Within ωB97M-V/SMD//B3LYP-D4 with no outer waters, [Au(C3H3O4)(H2O)3]2+ (solvent: water) (square planar, singlet, ligand bound by 1 carboxyl O, protonated at carboxyl O; ligand, in any protonation state: malonate) is found to have a Wiberg index of the gold–carboxyl oxygen bond of 0.53, a lowest Au–OH2 Wiberg bond index of 0.32 and a maximum Au–OH₂ Wiberg bond index of 0.42.